Calculated properties

crystal & space group & functional & computed bandgap [eV] \\
\hline
AgC₂O₂ & P2₁/c & DD-RSH-CAM with spin-orbit coupling & 3.69 \\